Relaxed structures from a DFT study of P on S's site at the S core of the 30° Shockley partial in ZnS (F-43m)

They can include metastable forms and reference structures, such as a clean host or a free molecule. Learned potentials proposed many of the starting structures, and made any amorphous part.

The defect in the dipole's cell (PS287Zn288, charge +1), relaxed in r2SCAN:
576
Lattice="20.4859 -18.6917 0.9476 19.2474 18.6917 -1.1336 0 0 15.2456" pbc="T T T"
Zn 12.673 9.684 -0.491
Zn 25.895 9.765 -0.496
S 12.702 12.042 -0.474
S 21.524 5.823 -0.374
Zn 17.078 6.56 -0.399
Zn 23.707 6.632 -0.419
S 17.095 8.905 -0.413
S 23.706 8.955 -0.426
Zn 19.297 9.699 -0.393
S 19.331 12.037 -0.363
S 25.915 12.081 -0.442
Zn 14.924 12.796 -0.39
Zn 21.534 12.84 -0.377
S 21.594 15.173 -0.304
Zn 17.203 15.93 -0.282
S 24.004 -0.399 -0.091
Zn 19.56 0.371 -0.108
Zn 26.134 0.442 -0.118
Zn 17.543 -2.762 0.125
Zn 24.192 -2.736 0.101
S 28.753 -3.428 0.205
Zn 15.439 -5.859 0.327
Zn 28.738 -5.813 0.286
S 15.373 -3.541 0.306
S 11.071 -9.727 0.517
S 13.262 -6.683 0.478
Zn 30.997 -2.774 0.54
Zn 8.878 -5.841 0.616
S 35.462 -3.548 0.636
Zn 11.166 -2.822 0.582
S 8.929 -3.529 0.714
P 11.661 -0.567 0.744
Zn 4.556 -2.712 0.796
S 31.182 -0.399 0.826
S 37.798 -0.42 0.783
Zn 35.626 0.373 0.824
S 4.663 -0.377 0.912
Zn 2.482 0.406 0.947
S 35.754 2.701 1.008
Zn 9.465 0.366 1.148
Zn 4.84 3.524 1.089
Zn 31.463 3.594 1.133
S 9.326 2.721 1.164
S 31.438 5.887 1.213
Zn 7.108 6.633 1.202
Zn 29.25 0.625 1.319
Zn 11.577 3.376 1.286
S 11.561 5.764 1.327
S 29.244 2.869 1.357
Zn 13.762 6.547 1.437
Zn 26.997 6.671 1.373
S 13.779 8.903 1.422
S 26.99 8.973 1.4
S 15.983 2.672 1.509
S 18.196 5.785 1.519
S 24.825 5.848 1.483
Zn 20.393 6.584 1.528
S 20.401 8.92 1.512
Zn 15.987 9.678 1.489
Zn 22.595 9.728 1.485
S 16.022 12.024 1.516
S 22.623 12.057 1.522
Zn 18.233 12.811 1.544
Zn 24.823 12.865 1.473
S 22.696 2.71 1.614
Zn 18.211 3.445 1.58
Zn 24.851 3.534 1.55
S 18.29 15.151 1.617
Zn 20.505 15.956 1.607
Zn 16.18 0.384 1.69
S 20.694 -0.413 1.803
S 27.31 -0.379 1.813
Zn 22.859 0.389 1.793
S 13.598 -0.546 1.868
S 23.103 -15.948 2.037
S 18.683 -3.525 2.029
S 25.354 -3.479 2.024
Zn 20.863 -2.743 1.981
Zn 18.715 -15.186 2.081
S 25.376 -12.823 2.104
Zn 20.969 -12.059 2.113
S 20.987 -9.723 2.138
Zn 23.189 -8.941 2.12
S 23.186 -6.598 2.088
Zn 18.744 -5.854 2.12
Zn 25.386 -5.831 2.111
Zn 27.562 -2.743 2.073
S 18.765 -12.856 2.157
S 27.618 -9.705 2.16
Zn 16.584 -8.964 2.215
Zn 29.836 -8.96 2.24
S 16.558 -6.645 2.219
S 29.854 -6.591 2.207
Zn 14.166 -2.832 2.201
Zn 14.406 -12.058 2.254
S 14.387 -9.751 2.32
Zn 9.95 -8.976 2.438
Zn 12.143 -5.982 2.414
Zn 32.084 -5.879 2.374
S 32.123 -3.517 2.448
S 9.927 -6.676 2.513
S 12.07 -3.703 2.526
Zn 34.368 -2.776 2.544
Zn 7.847 -2.713 2.629
S 5.628 -3.502 2.688
S 34.496 -0.429 2.718
Zn 38.913 0.382 2.696
S 1.363 -0.396 2.841
S 7.95 -0.384 2.775
Zn 5.784 0.422 2.808
Zn 32.363 0.422 2.755
Zn 34.7 3.511 2.924
S 32.482 2.731 3.022
S 5.943 2.759 2.993
Zn 8.184 3.511 3.046
S 8.211 5.86 3.109
Zn 30.337 6.663 3.137
Zn 10.446 6.569 3.215
S 10.456 8.938 3.206
S 12.691 2.661 3.294
Zn 28.101 3.632 3.275
S 28.126 5.919 3.268
Zn 12.672 9.685 3.32
Zn 25.888 9.751 3.317
S 12.702 12.042 3.337
Zn 14.889 3.438 3.438
S 14.884 5.786 3.364
S 21.522 5.816 3.436
Zn 17.086 6.566 3.422
Zn 23.704 6.624 3.392
S 17.096 8.909 3.399
S 23.699 8.946 3.386
Zn 19.298 9.7 3.418
S 19.328 12.038 3.447
S 25.892 12.063 3.373
Zn 14.924 12.796 3.421
Zn 21.531 12.841 3.433
S 19.373 2.693 3.499
S 25.984 2.746 3.46
Zn 21.558 3.487 3.506
S 21.585 15.174 3.505
Zn 17.202 15.93 3.529
S 17.296 -0.419 3.63
S 24.001 -0.401 3.711
Zn 19.503 0.363 3.652
Zn 26.131 0.442 3.689
Zn 12.83 0.368 3.844
Zn 22.003 -15.171 3.943
S 22.002 -3.504 3.896
Zn 17.53 -2.749 3.905
Zn 24.191 -2.736 3.91
S 19.793 -15.975 3.977
S 22.064 -12.834 4.012
Zn 24.273 -12.047 4.006
S 24.302 -9.702 4.026
Zn 19.882 -8.953 4.047
S 19.866 -6.621 4.023
S 26.525 -6.571 4.025
Zn 22.058 -5.842 3.989
S 28.754 -3.427 4.015
S 15.477 -12.863 4.147
Zn 17.682 -12.07 4.071
S 17.686 -9.745 4.111
Zn 26.51 -8.928 4.056
Zn 15.438 -5.872 4.126
Zn 28.738 -5.811 4.094
S 15.37 -3.551 4.064
Zn 13.286 -8.988 4.246
S 11.07 -9.727 4.334
S 13.265 -6.685 4.314
Zn 8.851 -5.866 4.433
S 35.461 -3.548 4.448
Zn 11.018 -2.763 4.41
Zn 30.998 -2.774 4.35
S 8.834 -3.56 4.537
Zn 4.547 -2.706 4.601
S 31.184 -0.399 4.639
S 37.799 -0.42 4.594
Zn 35.626 0.371 4.635
S 4.65 -0.368 4.707
Zn 8.983 0.403 4.729
S 11.013 -0.534 4.781
Zn 2.468 0.406 4.753
S 35.754 2.699 4.818
Zn 4.823 3.533 4.89
Zn 31.465 3.595 4.946
S 9.261 2.737 4.966
S 31.44 5.889 5.027
Zn 7.1 6.643 5.004
Zn 29.251 0.628 5.129
S 11.539 5.791 5.147
S 29.246 2.872 5.168
Zn 11.518 3.42 5.151
Zn 27.005 6.685 5.185
S 13.776 8.908 5.235
S 27.006 8.99 5.211
S 16.087 2.698 5.35
S 18.223 5.816 5.334
S 24.834 5.856 5.294
Zn 13.754 6.552 5.258
Zn 20.415 6.603 5.343
S 20.409 8.934 5.324
Zn 15.986 9.68 5.302
Zn 22.602 9.735 5.298
S 16.021 12.026 5.328
S 22.619 12.062 5.335
Zn 24.817 12.869 5.287
S 22.701 2.716 5.42
Zn 18.274 3.484 5.408
Zn 24.856 3.54 5.359
Zn 18.232 12.812 5.356
S 18.288 15.152 5.429
Zn 20.502 15.958 5.42
S 14.207 -0.45 5.626
S 20.675 -0.401 5.574
S 27.311 -0.376 5.62
Zn 16.33 0.376 5.617
Zn 22.847 0.392 5.585
S 23.09 -15.947 5.845
S 18.673 -3.509 5.816
S 25.354 -3.476 5.833
Zn 20.854 -2.73 5.781
Zn 18.715 -15.187 5.89
S 25.37 -12.816 5.911
Zn 20.971 -12.059 5.923
S 20.991 -9.724 5.948
Zn 23.191 -8.939 5.93
S 23.188 -6.597 5.898
Zn 18.744 -5.841 5.923
Zn 25.388 -5.829 5.921
Zn 27.562 -2.741 5.882
S 18.768 -12.858 5.966
S 27.615 -9.696 5.968
Zn 16.589 -8.959 6.024
Zn 29.833 -8.952 6.041
S 16.563 -6.639 6.021
S 29.853 -6.584 6.015
Zn 14.273 -2.757 5.984
Zn 14.409 -12.057 6.068
S 14.394 -9.75 6.137
Zn 12.163 -5.87 6.227
Zn 32.084 -5.877 6.186
Zn 9.966 -8.94 6.252
S 9.957 -6.633 6.324
S 12.128 -3.571 6.304
S 32.124 -3.514 6.26
Zn 34.371 -2.775 6.357
S 5.599 -3.499 6.507
Zn 7.805 -2.699 6.452
S 34.499 -0.428 6.532
Zn 38.911 0.383 6.508
S 7.857 -0.37 6.621
Zn 5.706 0.428 6.648
Zn 32.366 0.422 6.567
S 1.36 -0.394 6.656
Zn 34.703 3.508 6.736
S 32.484 2.731 6.834
S 5.902 2.766 6.804
Zn 8.133 3.53 6.844
S 8.193 5.877 6.918
Zn 30.342 6.677 6.947
Zn 10.42 6.609 7.021
S 10.448 8.966 7.015
S 12.705 2.672 7.076
Zn 28.105 3.641 7.086
S 28.132 5.928 7.079
Zn 12.673 9.692 7.133
Zn 25.904 9.774 7.127
S 12.703 12.048 7.149
Zn 14.913 3.444 7.226
S 14.888 5.795 7.174
Zn 17.091 6.574 7.233
Zn 23.722 6.643 7.205
S 17.098 8.916 7.211
S 23.715 8.964 7.197
Zn 19.299 9.705 7.231
S 25.915 12.09 7.181
Zn 14.926 12.8 7.234
Zn 21.529 12.843 7.248
S 19.42 2.714 7.323
S 25.99 2.753 7.269
Zn 21.593 3.51 7.325
S 21.542 5.837 7.25
S 19.327 12.042 7.26
S 21.576 15.176 7.322
Zn 17.207 15.932 7.344
Zn 12.956 0.325 7.379
S 17.454 -0.408 7.519
S 24 -0.394 7.508
Zn 19.61 0.386 7.499
Zn 26.131 0.447 7.493
S 22 -3.498 7.696
Zn 17.569 -2.736 7.731
Zn 24.19 -2.73 7.717
S 19.789 -15.974 7.79
Zn 21.998 -15.168 7.755
S 22.063 -12.831 7.825
Zn 24.272 -12.043 7.819
S 24.302 -9.698 7.839
S 19.868 -6.616 7.826
S 26.524 -6.567 7.838
Zn 22.059 -5.836 7.797
S 28.752 -3.423 7.827
Zn 17.687 -12.072 7.881
S 17.692 -9.747 7.918
Zn 19.886 -8.949 7.856
Zn 26.51 -8.924 7.868
Zn 15.457 -5.855 7.935
Zn 28.737 -5.807 7.904
S 15.41 -3.543 7.871
S 15.483 -12.866 7.958
Zn 13.288 -8.958 8.049
S 11.078 -9.71 8.144
S 13.273 -6.651 8.109
Zn 8.872 -5.822 8.24
Zn 30.997 -2.771 8.161
Zn 11.077 -2.711 8.23
S 8.879 -3.505 8.335
S 35.465 -3.545 8.261
Zn 4.533 -2.705 8.425
S 31.181 -0.396 8.449
S 37.807 -0.418 8.413
Zn 35.633 0.372 8.45
S 11.099 -0.412 8.528
Zn 8.986 0.443 8.503
S 4.62 -0.369 8.552
Zn 2.445 0.41 8.581
S 35.757 2.7 8.632
Zn 4.807 3.539 8.712
S 9.249 2.769 8.751
Zn 31.465 3.597 8.755
S 31.441 5.891 8.835
Zn 7.094 6.648 8.823
Zn 29.247 0.629 8.94
Zn 11.508 3.478 8.904
S 11.529 5.832 8.936
S 29.245 2.874 8.979
Zn 27.015 6.698 8.997
S 13.778 8.913 9.046
S 27.014 9.003 9.022
S 16.093 2.696 9.148
S 18.225 5.819 9.145
S 24.845 5.867 9.107
Zn 13.756 6.557 9.067
S 20.413 8.94 9.135
Zn 15.988 9.683 9.115
Zn 22.607 9.742 9.108
S 16.024 12.029 9.141
S 22.629 12.069 9.145
Zn 24.827 12.877 9.097
S 22.723 2.726 9.238
Zn 18.279 3.485 9.215
Zn 24.874 3.552 9.174
Zn 20.417 6.609 9.153
Zn 18.235 12.815 9.171
S 18.293 15.155 9.246
Zn 20.507 15.961 9.243
S 14.217 -0.449 9.364
S 20.741 -0.4 9.413
S 27.305 -0.374 9.431
Zn 16.335 0.375 9.431
Zn 22.896 0.403 9.41
S 18.701 -3.518 9.637
S 25.349 -3.473 9.645
Zn 20.875 -2.73 9.598
S 23.078 -15.944 9.66
Zn 18.718 -15.185 9.706
S 25.364 -12.811 9.727
Zn 20.974 -12.057 9.739
Zn 23.192 -8.937 9.746
S 23.185 -6.593 9.711
Zn 18.754 -5.845 9.734
Zn 25.386 -5.827 9.735
Zn 27.559 -2.739 9.694
S 18.769 -12.855 9.782
S 20.99 -9.72 9.762
S 27.614 -9.692 9.782
Zn 16.595 -8.966 9.83
S 16.576 -6.651 9.823
S 29.852 -6.576 9.828
Zn 14.313 -2.725 9.8
Zn 14.411 -12.058 9.872
S 14.397 -9.751 9.932
Zn 29.829 -8.94 9.857
Zn 12.174 -5.854 10.027
Zn 32.084 -5.873 9.997
Zn 9.973 -8.923 10.062
S 9.966 -6.613 10.13
S 12.155 -3.549 10.104
S 32.124 -3.511 10.07
Zn 34.37 -2.774 10.168
S 5.619 -3.49 10.315
Zn 7.826 -2.688 10.261
S 34.498 -0.427 10.342
Zn 38.922 0.383 10.332
S 7.897 -0.357 10.422
Zn 32.364 0.424 10.376
S 1.374 -0.392 10.496
Zn 12.35 0.329 10.496
Zn 5.732 0.425 10.463
Zn 34.703 3.511 10.547
S 32.484 2.732 10.643
S 5.907 2.765 10.612
Zn 8.137 3.529 10.655
S 8.195 5.876 10.731
S 12.632 2.675 10.803
Zn 10.418 6.616 10.829
Zn 30.342 6.674 10.756
S 10.447 8.972 10.826
Zn 28.107 3.641 10.899
S 28.131 5.928 10.892
Zn 12.672 9.694 10.943
Zn 25.905 9.777 10.938
Zn 14.874 3.388 11.006
S 14.873 5.761 10.978
Zn 17.074 6.559 11.039
Zn 23.722 6.645 11.015
S 17.095 8.906 11.021
S 23.716 8.966 11.008
Zn 19.297 9.703 11.041
S 12.703 12.05 10.961
S 25.919 12.092 10.991
Zn 14.926 12.8 11.046
S 19.424 2.713 11.132
S 25.992 2.753 11.087
Zn 21.595 3.512 11.134
S 21.542 5.838 11.06
S 19.334 12.042 11.072
Zn 21.538 12.846 11.059
S 21.601 15.181 11.136
Zn 17.204 15.931 11.156
S 17.485 -0.417 11.318
S 24.009 -0.393 11.343
Zn 19.627 0.386 11.305
Zn 26.139 0.448 11.316
S 22.001 -3.497 11.523
Zn 17.572 -2.741 11.537
Zn 24.192 -2.731 11.535
S 19.793 -15.973 11.606
Zn 22.004 -15.17 11.579
S 22.066 -12.832 11.642
Zn 24.276 -12.047 11.642
S 19.864 -6.615 11.647
Zn 22.056 -5.835 11.614
S 28.752 -3.424 11.638
Zn 17.685 -12.066 11.695
S 17.686 -9.74 11.737
S 24.303 -9.701 11.654
Zn 19.883 -8.947 11.671
Zn 26.512 -8.928 11.688
S 26.524 -6.57 11.651
Zn 15.469 -5.875 11.734
Zn 28.737 -5.809 11.721
S 15.43 -3.575 11.674
S 15.48 -12.862 11.768
Zn 13.291 -8.979 11.847
S 13.284 -6.677 11.893
S 11.076 -9.715 11.95
Zn 30.996 -2.772 11.973
Zn 11.101 -2.736 12.047
Zn 8.876 -5.819 12.052
S 8.891 -3.503 12.145
S 35.463 -3.545 12.072
Zn 4.565 -2.698 12.244
S 37.798 -0.419 12.223
S 11.118 -0.422 12.259
S 31.183 -0.398 12.26
Zn 35.626 0.374 12.26
S 4.702 -0.365 12.403
Zn 2.508 0.402 12.41
Zn 8.993 0.408 12.354
S 35.754 2.702 12.443
Zn 4.837 3.523 12.539
S 9.247 2.749 12.557
Zn 31.466 3.596 12.566
S 31.441 5.889 12.645
Zn 11.493 3.476 12.677
S 11.528 5.829 12.737
Zn 7.11 6.629 12.65
Zn 29.252 0.628 12.754
S 29.247 2.872 12.791
Zn 27.006 6.686 12.809
S 27.004 8.991 12.834
S 16.077 2.681 12.937
S 24.835 5.859 12.92
Zn 13.754 6.553 12.865
S 13.777 8.909 12.854
S 20.412 8.937 12.945
Zn 15.988 9.679 12.923
Zn 22.606 9.742 12.918
Zn 24.837 12.883 12.91
Zn 18.258 3.477 13.009
Zn 24.861 3.544 12.988
S 18.218 5.812 12.951
Zn 20.41 6.604 12.96
S 16.024 12.026 12.951
S 22.636 12.071 12.957
Zn 18.235 12.812 12.98
Zn 20.508 15.956 13.047
S 14.288 -0.556 13.087
S 22.708 2.719 13.055
S 18.293 15.152 13.054
S 27.312 -0.376 13.249
Zn 16.314 0.353 13.188
Zn 22.872 0.395 13.234
S 20.708 -0.401 13.252
Zn 20.861 -2.733 13.42
S 23.101 -15.949 13.477
Zn 18.716 -15.185 13.518
S 25.376 -12.824 13.546
S 23.185 -6.596 13.523
Zn 25.386 -5.829 13.547
S 18.681 -3.514 13.469
S 25.353 -3.476 13.459
Zn 27.562 -2.742 13.507
S 18.766 -12.855 13.593
Zn 20.971 -12.057 13.55
S 20.988 -9.722 13.573
S 27.618 -9.706 13.6
Zn 16.586 -8.954 13.65
Zn 23.19 -8.939 13.557
S 29.852 -6.587 13.643
Zn 18.743 -5.843 13.554
Zn 14.322 -2.751 13.608
Zn 14.409 -12.056 13.685
S 14.391 -9.749 13.746
Zn 29.834 -8.955 13.68
S 16.557 -6.634 13.657
Zn 12.176 -5.925 13.811
Zn 32.083 -5.877 13.81
Zn 9.964 -8.945 13.871
S 9.958 -6.64 13.937
S 12.182 -3.642 13.872
S 32.122 -3.515 13.882
Zn 34.368 -2.775 13.98
S 5.657 -3.483 14.131
Zn 7.874 -2.67 14.089
Zn 12.478 0.352 14.073
Zn 38.917 0.383 14.134
S 34.495 -0.428 14.153
Zn 32.363 0.423 14.189
S 1.366 -0.396 14.287
Zn 5.893 0.396 14.324
S 8.102 -0.359 14.365
S 5.953 2.745 14.436
Zn 34.7 3.511 14.359
S 32.482 2.731 14.456
Zn 8.188 3.485 14.496
S 12.647 2.693 14.567
S 8.216 5.843 14.557
Zn 30.338 6.663 14.567
S 10.455 8.941 14.646
Zn 28.102 3.633 14.71
S 28.127 5.919 14.702
Zn 10.444 6.574 14.664
Zn 14.856 3.417 14.767
S 14.877 5.776 14.783
S 19.381 2.697 14.945
S 25.987 2.746 14.897
Zn 21.563 3.495 14.946
S 17.387 -0.434 15.151
S 22.002 -3.504 15.333
S 19.795 -15.973 15.415
Zn 22.007 -15.172 15.384
S 22.065 -12.834 15.45
Zn 24.275 -12.048 15.448
Zn 22.056 -5.842 15.424
Zn 17.681 -12.068 15.506
S 17.684 -9.743 15.547
S 24.302 -9.703 15.463
Zn 19.88 -8.951 15.482
Zn 26.511 -8.93 15.496
S 19.863 -6.619 15.458
S 26.524 -6.573 15.461
S 15.477 -12.862 15.581
Zn 13.287 -8.986 15.666
